## SiH2Cl2* → SiH2Cl* + Cl* step on CsCl-type RuSi(110) with Ru/Si termination and 16.5 Ru atoms nm⁻² of precoverage, periodic surface cell of 0.97 square nanometres
harmonic transition-state theory on RPBE//rev-vdW-DF2 results
remark: the surface itself rearranges; the program warned about an electronic state; a lower path, on which other bonds change too, may exist; the path may rise further; only an estimate, as no saddle converged
log10 of the reactive sticking probability at 300 °C: -5.9

## bare CoSi2(111), ending in a Si-Co-Si trilayer, O atom (bonded to H and C, and to Si of the surface) of intact adsorbed tBuOH, coverage 0.91 per nm²
r2SCAN+rVV10 results
O–H bond length: 0.98 Å
O–C bond length: 1.52 Å
O–Si bond length to the surface: 1.88 Å
vertical distance above the highest heavy atom of the adsorbate-free surface: 1.7 Å

## In-Ga-Zn oxide (amorphous, 2:3:1 metal atomic ratio), Ga atom (with a share of the trapped electrons; neighbours O at 1.85, 1.87 and 2.06 Å; nearest metal Ga at 2.47 Å; 1.79 Å from the defect) at an O vacancy holding one H (charge -1; as H on metal; the missing O was bonded to 1 In, 2 Ga and 1 Zn; nearest metals Ga at 1.6 Å, Ga at 1.8 Å, Zn at 2.5 Å, In at 2.8 Å and Ga at 3.3 Å)
DFT (r2SCAN) results
remark: such values missed their lab check; a learned potential made the glass; metals trap two of the electrons, and in HSE06 such forms are almost never as stable as charge +1
nuclear quadrupole coupling constant C_Q of ⁷¹Ga: 35.0 MHz
electric-field-gradient (EFG) asymmetry η: 0.55

## interstitial H near the interface of SiO2 on Si(001) (model 2), 0.1 Å into the Si from interface 1, bonded to 2 Si at charge +1, bonded to 1 Si at charge -1, Fermi level at the VBM of Si, against H2 molecules
hybrid DFT (HSE06) results
remark: one site in one model; includes a wider rearrangement of the stack; its rebonding leaves an atom further out short of a bond; not checked against measurements
E^f (q = 0): 1.31 eV
E^f (q = -1): 1.98 eV